Computed values

Ti4Al2CN (10-10) surface (P-3m1), thickness t = 7.8 Å by SevenNet-l3i5 (machine-learned potential) → surface energy 2.01 J/m2
LiBO2 (P21/c), (010) surface, 10.9 Å film by DFT (PBEsol) → surface energy 0.61 J/m2
CoPtNiAl3 (Amm2), (010) surface, 8.2 Å film by DFT (PBEsol) → surface energy 1.65 J/m2
SrAlSi (P-6m2), (11-20) surface, 10.6 Å film by r2SCAN meta-GGA → surface energy 0.98 J/m2
WMoSi4 (Cmme), (110) surface, 5.9 Å film by rSCAN (remark: doubtful: it includes the strain energy of another functional's geometry) → surface energy 2.49 J/m2
TaNb2CN2 (Imm2), (010) surface, 6.6 Å film by DFT (PBE) → surface energy 1.50 J/m2
BaSrF4 (11-20) surface (R-3m), thickness t = 8.6 Å by revPBE (remark: doubtful: it includes the strain energy of another functional's geometry) → surface energy 0.34 J/m2
SrSi2 (11-20) surface (R-3m), thickness t = 3.9 Å by r2SCAN+D3(BJ) (remark: doubtful: it includes the strain energy of another functional's geometry) → surface energy 0.91 J/m2
α-quartz SiO2 (P3221), (0001) surface, 9.1 Å film by MS2 (remark: doubtful: it includes the strain energy of another functional's geometry) → surface energy 2.44 J/m2 [lab value: SiO2 (quartz, P3121): mean surface energy = 0.78 J/m² (powder)]
Pt3S2Se4 (0 1 0) surface (C2/m), thickness t = 22.2 Å by DFT (PBEsol) → surface energy 1.21 J/m2
Ga4AlP5 (11-20) surface (R3m), thickness t = 3.8 Å by DFT-LDA → surface energy 0.82 J/m2
RuCoSi2 (1 0 0) surface (P21), thickness t = 9.2 Å by DFT-LDA (remark: doubtful: it includes the strain energy of another functional's geometry) → surface energy 2.92 J/m2